Calculated properties

compound	symmetry	system	functional	remark	result	measured
SnSi3	P2/m	-	PBEsol	without LO-TO splitting	highest optical phonon frequency at Γ 466 1/cm	-
HfSnO$_3$	R3m	-	SevenNet-0 (machine-learned potential)	-	compression modulus 104 GPa	-
BaSr2Pb3Se6	C2/m	-	PBEsol	-	hole effective mass (harmonic mean over directions) 0.327 m0; shear modulus (VRH average) 26.05 GPa; polycrystalline Young's modulus (Hill) 66.15 GPa; highest Gamma-point phonon wavenumber of the calculated cell 145.9 1/cm; Poisson's ratio ν$_H$ in the Hill approximation 0.270; longitudinal wave velocity of the polycrystalline aggregate 3.573 km s⁻¹	-
Ni$_4$Nb	I4/m	-	PET-OMat-S (machine-learned potential)	without LO-TO splitting	highest optical phonon frequency at Γ 241 1/cm	-
GaCdSbTe	R3m	+2.25% biaxial strain in the (0001) plane	r2SCAN	-	strain perpendicular to the (0001) plane -1.277 %	-
ZrNbMoCu	F-43m	-	HSE06	-	electronic DOS in a window of about ±0.2 eV centered on the Fermi energy 0.737 states/eV per atom; mean magnitude of the group velocity on the Fermi surface 4.406 10⁵ m/s; shear modulus (VRH average) 42.89 GPa; polycrystalline Young's modulus (Hill) 118.6 GPa; elastic stiffness coefficient c$_{11}$ 223.8 GPa; elastic stiffness coefficient c$_{12}$ 141.6 GPa	-
AlV$_5$	Cmmm	-	r2SCAN+SOC	-	calculated band gap 0.00 eV	-
Al$_2$B$_3$P$_4$Sb	R3m	-	r2SCAN+SOC	-	calculated lowest direct band-gap energy E$_{dir}$ 1.112 eV	-
Mg2SiO4	P-3m1	+1% biaxial strain in the (0001) plane	PBEsol	-	lowest zone-centre optic mode frequency (negative when imaginary) 149.0 1/cm; ε$_∞$ (isotropic average) 2.890; long-wavelength index of refraction (isotropic average) 1.700; birefringence (n$_e$ − n$_o$) 0.023	unstrained Mg2SiO4 (forsterite): refractive index = 1.67 (at 589 nm, single value for birefringent crystal); unstrained Mg2SiO4 (forsterite, Pnma): size of the birefringence = 0.035 (at 589 nm)
Ni$_4$Fe	Immm	-	EAM (force field)	-	average volume per atom 10.6 Å^3/atom	-
PdSnTe$_3$S	Cm	-	rVV10	without LO-TO splitting	highest optical phonon frequency at Γ 199 1/cm	-
MoCr7	I4/mmm	-	HSE06	-	lowest zone-centre optic mode frequency (negative when imaginary) 49.72 1/cm	-
IrLaBa	P3m1	-	PBEsol	-	elastic stiffness coefficient c$_{13}$ 11.60 GPa; elastic stiffness coefficient c$_{33}$ 22.68 GPa; elastic stiffness coefficient c$_{44}$ 4.99 GPa; isotropically averaged Drude plasma energy 2.574 eV; bare in-plane plasma frequency ω$_p$,ab 2.787 eV; c-axis Drude plasma frequency 2.083 eV	-
ordered Cu$_2$Sn$_{0.5}$Ge$_{0.5}$S$_3$	Cm	+2% biaxial strain in the (100) plane	PET-OMat-S (machine-learned potential)	-	strain energy E$_s$ 6.301 meV/atom; mean biaxial stress (tension positive) 2.532 GPa	-
TiLaN$_2$	R$\bar{3}$m	-	r2SCAN	-	electronic DOS in a window of about ±0.2 eV centered on the Fermi energy 0.298 states/eV per atom; mean magnitude of the group velocity on the Fermi surface 6.329 10⁵ m/s; isotropically averaged Drude plasma energy 5.185 eV; bare in-plane plasma frequency ω$_p$,ab 5.203 eV; c-axis Drude plasma frequency 5.148 eV; orientationally averaged ρλ figure of merit 12.55 10⁻¹⁶ Ω m²	-
Cs2N3I	P4/mbm	-	PBEsol	-	average volume per atom 29.1 Å^3/atom	-
Sn$_3$Pb$_3$SeS$_5$	Cm	-	BLYP	-	calculated band gap 0.75 eV	-
AlGaP2O8	C2	-	r2SCAN	-	calculated density 2.781 g/cm^3; average nearest-neighbor distance 1.571 angstrom; a 7.046 angstrom; lattice constant b 7.028 angstrom; unit-cell parameter c 6.913 angstrom; angle between the a and c axes of the conventional cell 90.53 °	-
MgCd2ZnTe4	R3m	-	MACE-MPA-0 (machine-learned potential)	-	shear modulus (VRH average) 13.26 GPa; polycrystalline Young's modulus (Hill) 35.43 GPa; elastic stiffness coefficient c$_{11}$ 56.71 GPa; elastic stiffness coefficient c$_{12}$ 26.47 GPa; elastic stiffness coefficient c$_{13}$ 22.78 GPa; elastic stiffness coefficient c$_{33}$ 66.24 GPa	-
KAgAu2Se2	C2/m	-	PBEsol	-	compression modulus 17 GPa	-
SbTaO$_4$	I4$_1$/a	-	WC	-	electron effective mass m* 0.84 m0	-
MgHfAu2	Fm-3m	-	r2SCAN	-	ΔE$_f$ -0.61 eV atom⁻¹	-
AlInYLa	F$\bar{4}$3m	-	SCAN+rVV10	-	average volume per atom 26.9 Å^3/atom	-
LaSeO3F	P-1	-	PBEsol	-	electron effective mass m* 2.73 m0	-